{"formula": "Dy₂Cu(SO₄)₂(TeO₃)₂", "sg": "P1̄, No. 2", "xc": "r²SCAN shifted to the HSE06 gap", "n(0)": 1.77, "ε_∞": 3.15, "optical constant n at 589 nm": 1.79, "birefringence Δn at long wavelengths": 0.085, "birefringence at 589 nm": 0.093, "V_d": 56}
{"formula": "Sc₄CoRu₂Ga", "sg": "R3̄m, No. 166", "xc": "r2SCAN meta-GGA", "n(Sc 3d) per atom summed over filled states": 1.9, "normalized first moment of the occupied Sc 3d projected density of states about E_F [eV]": -1.92, "n(Co 3d) per atom summed over filled states": 7.9, "normalized first moment of the occupied Co 3d projected density of states about E_F [eV]": -1.81, "n(Ru 4d) per atom summed over filled states": 7.5, "normalized first moment of the occupied Ru 4d projected density of states about E_F [eV]": -2.02}
{"formula": "Li₂V₆O₁₃", "sg": "C2/m, No. 12", "xc": "r²SCAN+U", "volume scaling exponent of the magnetic moment": 0.54, "bulk modulus under hydrostatic loading [GPa]": 111}
{"formula": "Y₃Pd₄In₇", "sg": "C2/m, No. 12", "xc": "r2SCAN meta-GGA", "formation energy per atom [eV atom⁻¹]": -0.70}
{"formula": "Fe₆RhIr", "sg": "P4/mmm, No. 123", "xc": "r2SCAN meta-GGA", "(ρλ)_max (worst transport axis) [×10⁻¹⁶ Ω m²]": 14.4, "current spin polarisation P [%]": 53}
{"formula": "CaMgSiO₄", "sg": "Pnma, No. 62", "xc": "r2SCAN meta-GGA", "remark": "elastically unstable", "single-crystal elastic constant C44 [GPa]": -9.4, "single-crystal elastic constant C55 [GPa]": 77.8, "single-crystal elastic constant C66 [GPa]": 51.3}
{"formula": "Hf(Se2O5)(SeO4)", "sg": "Cc", "xc": "r2SCAN meta-GGA", "volume per atom [Å^3/atom]": 15.9}
{"formula": "La₂Ni₄GaSi", "sg": "P3̄m1, No. 164", "xc": "r2SCAN meta-GGA", "remark": "metallic, and in good metals electrons carry most of the heat", "Pugh's ratio B/G": 3.08, "longitudinal acoustic velocity [km/s]": 4.54, "transverse speed of sound [km/s]": 2.16, "average elastic wave velocity v_m [km/s]": 2.43, "θ_Debye [K]": 277, "minimum lattice thermal conductivity κ_min [W m-1 K-1]": 0.72}
{"formula": "Ba5Al2Sn5", "sg": "C2/m", "xc": "r2SCAN meta-GGA", "(ρλ)_max (worst transport axis) [×10⁻¹⁶ Ω m²]": 125}
{"formula": "ScNiB₄", "sg": "Pbam, No. 55", "xc": "r2SCAN meta-GGA", "calculated energy gap [eV]": 0.00}
{"formula": "NiAs-type CoSb", "xc": "r2SCAN meta-GGA", "reflectance at 450 nm [%]": 40, "reflectance at 550 nm [%]": 45, "reflectance at 633 nm [%]": 54, "reflectance at 650 nm [%]": 55}
{"formula": "Ca₂MgPd₂Ga₅", "sg": "P4/mbm, No. 127", "xc": "r2SCAN meta-GGA", "average Bader charge of Ca [e]": 1.35, "average Bader charge of Mg [e]": 1.50, "average Bader charge of Pd [e]": -0.95, "average Bader charge of Ga [e]": -0.46}
{"formula": "HfPtGa₅", "sg": "P4/mmm, No. 123", "xc": "r2SCAN meta-GGA", "n(Hf 5d) per atom summed over filled states": 3.3, "normalized first moment of the occupied Hf 5d projected density of states about E_F [eV]": -3.32, "n(Pt 5d) per atom summed over filled states": 8.9, "normalized first moment of the occupied Pt 5d projected density of states about E_F [eV]": -4.84, "n(Ga 4s) per atom summed over filled states": 1.1, "normalized first moment of the occupied Ga 4s projected density of states about E_F [eV]": -7.18}
{"formula": "AgSn₂", "sg": "I4/mmm, No. 139", "xc": "r2SCAN meta-GGA", "volume per atom [Å^3/atom]": 23.7}
{"formula": "RbZnScTe3", "sg": "Cmcm", "xc": "r²SCAN+rVV10", "average volume of rubidium atoms by Bader partitioning [Å³]": 28.7, "average volume of zinc atoms by Bader partitioning [Å³]": 15.8, "average volume of scandium atoms by Bader partitioning [Å³]": 11.9, "average volume of tellurium atoms by Bader partitioning [Å³]": 44.6}
{"formula": "IrPd₈", "sg": "I4/mmm, No. 139", "xc": "r2SCAN meta-GGA", "remark": "metallic, and in good metals electrons carry most of the heat", "Pugh's ratio B/G": 2.86, "longitudinal acoustic velocity [km/s]": 4.71, "transverse speed of sound [km/s]": 2.30, "average elastic wave velocity v_m [km/s]": 2.59, "θ_Debye [K]": 313, "minimum lattice thermal conductivity κ_min [W m-1 K-1]": 0.86}